Crystal	Symmetry	Case	Method	Substitution energy [eV]
Cu3SbSe4	I-42m	Na substituting for Sb, 1 in 4	DFT-r2SCAN	-0.3
Y₅ZrN₆ (yttrium zirconium nitride)	#12	point defect B_{N} (site 1 of 2), 1 in 18	SevenNet-0 (machine-learned potential)	3.7